Computed values

rubidium strontium lead selenide Rb2SrPb2Se4 in C2/m, #12 / HSE06 / calculated band gap: 1.64 eV
sodium gold chloride NaAu2Cl3 in I4/mmm, #139 / HSE06 (remark: doubtful: it relaxed to a cell whose proportions differ from the given one's by over 8%) / calculated band gap: 2.64 eV
indium gallium sulfide In5GaS8 in I-4, #82 / r2SCAN / calculated band gap: 0.00 eV
rubidium gold bromide Rb4AuBr3 in Cmmm, #65 / PBEsol / calculated band gap: 3.41 eV